First-principles data

InGaZnO4 (amorphous, quench rate = 3 K/ps), O atom (bonded to 2 Ga and 1 Zn at 1.81 to 1.95 Å), sample 4, generated by quenching, no defect introduced / HSE06 on r2SCAN geometries (remark: such values missed their lab check; a learned potential made the glass) / ¹⁷O quadrupole coupling constant (C_Q): 5.09 MHz
amorphous oxide with a metal composition of In:Ga:Zn = 5:1:3, O atom (bonded to 1 In, 1 Ga and 1 Zn; 3.04 Å from the defect) at an O vacancy holding one H (charge +1; as H on metal; the missing O was bonded to 2 In, 1 Ga and 1 Zn; nearest metals Ga at 2.0 Å, In at 2.3 Å, In at 2.5 Å, Zn at 2.5 Å and In at 3.4 Å) / r2SCAN (remark: such values missed their lab check; a learned potential made the glass; the sign means little, as η is near 1) / ¹⁷O quadrupole coupling constant (C_Q): 5.67 MHz / asymmetry parameter η of the electric field gradient tensor: 0.93
amorphous ternary oxide containing indium and zinc in a mole ratio of 1 to 1, O atom (bonded to 1 In and 3 Zn at 1.98 to 2.16 Å), sample 2, generated by quenching, no defect introduced / r2SCAN (remark: such values missed their lab check; a learned potential made the glass) / ¹⁷O quadrupole coupling constant (C_Q): 0.88 MHz / asymmetry parameter η of the electric field gradient tensor: 0.35
amorphous In-Ga-Zn oxide (In:Ga:Zn = 4:2:3), O atom (bonded to 2 In and 2 Zn; 3.68 Å from the defect) at interstitial H (charge -1; as a hydroxyl; nearest metals Zn at 2.3 Å, Ga at 2.5 Å, Zn at 2.6 Å, In at 2.8 Å and Zn at 2.9 Å) / LAK on r2SCAN geometries (remark: such values missed their lab check; a learned potential made the glass; it may ionize in a larger cell; metals trap two of the electrons, and in HSE06 such forms are almost never as stable as charge +1; includes a lasting rearrangement of the glass) / ¹⁷O quadrupole coupling constant (C_Q): -1.02 MHz
a-Ga2O3, O atom (bonded to 3 Ga; 3.03 Å from the defect) at an O vacancy (charge +2; the missing O was bonded to 3 Ga; nearest metals Ga at 2.3 Å, Ga at 2.4 Å, Ga at 2.7 Å, Ga at 3.0 Å and Ga at 3.3 Å) / LAK on r2SCAN geometries (remark: such values missed their lab check; a learned potential made the glass) / ¹⁷O quadrupole coupling constant (C_Q): 4.10 MHz
amorphous oxide with a metal composition of In:Ga:Zn = 3:2:1, O atom (bonded to 2 In and 1 Zn; 3.33 Å from the defect) at interstitial H (charge +1; as a hydroxyl; nearest metals Ga at 2.4 Å, In at 2.6 Å, Zn at 2.6 Å, Ga at 2.8 Å and In at 3.1 Å) / LAK on r2SCAN geometries (remark: such values missed their lab check; a learned potential made the glass) / ¹⁷O quadrupole coupling constant (C_Q): 5.29 MHz
amorphous oxide with a metal composition of In:Ga:Zn = 2:1:2, O atom (bonded to 1 In and 2 Ga; to 2 In and 2 Ga without the defect; 2.87 Å from the defect) at an O vacancy holding one H (charge +1; as H on metal; the missing O was bonded to 1 In, 1 Ga and 2 Zn; nearest metals Zn at 2.0 Å, Zn at 2.0 Å, Ga at 2.2 Å, In at 2.9 Å and Zn at 3.1 Å) / LAK on r2SCAN geometries (remark: such values missed their lab check; a learned potential made the glass; includes a lasting rearrangement of the glass) / ¹⁷O quadrupole coupling constant (C_Q): 4.42 MHz
amorphous In-Ga-Zn oxide (In:Ga:Zn = 4:1:1), O atom (bonded to 2 In and 1 Ga; to 3 In and 1 Ga without the defect; 1.68 Å from the defect) at interstitial H (charge -1; as a hydroxyl; nearest metals Ga at 2.5 Å, In at 2.6 Å, In at 2.7 Å, Ga at 2.8 Å and In at 3.1 Å) / r2SCAN (remark: such values missed their lab check; a learned potential made the glass; metals trap two of the electrons, and in HSE06 such forms are almost never as stable as charge +1; includes a lasting rearrangement of the glass) / ¹⁷O quadrupole coupling constant (C_Q): 2.02 MHz / asymmetry parameter η of the electric field gradient tensor: 0.89